[r²SCAN] hexagonal VSe in P63/mmc, one selenium and one vanadium atom with their lattice sites swapped, charge: 0 (remark: ends as another defect, in which an exchanged atom lies far from the site that it was given): energy required to interchange two atoms on nearby lattice sites = 8.61 eV
[r²SCAN] Mo15Se19 in P63/m, Mo and Se on each other's sites, charge: 0 (remark: ends as another defect, in which an exchanged atom lies far from the site that it was given): energy required to interchange two atoms on nearby lattice sites = 3.77 eV